MnS (manganese sulfide) [P6$_{3}$/mmc], pressurized to 5 GPa; LDA (remark: doubtful); average DOS within approximately ±0.2 eV of the Fermi level: 0.177 states/eV per atom
HfZrN$_{2}$ [P4/mmm], in the unit cell of HfZrC$_{2}$; PBE; average DOS within approximately ±0.2 eV of the Fermi level: 0.348 states/eV per atom; ⟨v$_{F}$⟩: 9.097 10⁵ m/s; Drude plasma energy ħω_p averaged over directions: 8.396 eV; ħω_p,ab: 8.399 eV; intraband plasma frequency ω$_{p}$ (E ∥ c): 8.391 eV; ρ$_{0λ}$ averaged over transport directions: 6.969 10⁻¹⁶ Ω m²
PtSn$_{4}$ [Ccce], -2% (001) biaxial strain; revPBE; average DOS within approximately ±0.2 eV of the Fermi level: 0.315 states/eV per atom; total energy per atom referenced to zero strain: 6.571 meV per atom; average of the two in-plane principal stresses (tension taken as positive): -2.281 GPa
Mg$_{2}$Sn$_{3}$O$_{5}$ [I-4m2], in the unit cell of Mg$_{2}$Zn$_{3}$O$_{5}$; SCAN; average DOS within approximately ±0.2 eV of the Fermi level: 0.218 states/eV per atom
HfAu$_{2}$ [I4/mmm], pressurized to 4 GPa; PBE; average DOS within approximately ±0.2 eV of the Fermi level: 0.466 states/eV per atom; ⟨v$_{F}$⟩: 3.020 10⁵ m/s
CsCl-type AgZn; r2SCAN; average DOS within approximately ±0.2 eV of the Fermi level: 0.236 states/eV per atom; ⟨v$_{F}$⟩: 15.21 10⁵ m/s
Sc$_{6}$GaAlC$_{2}$ [P4/mmm]; PW91 (remark: doubtful); average DOS within approximately ±0.2 eV of the Fermi level: 0.182 states/eV per atom
AlB2-type yttrium diboride; WC; average DOS within approximately ±0.2 eV of the Fermi level: 0.329 states/eV per atom; ⟨v$_{F}$⟩: 6.011 10⁵ m/s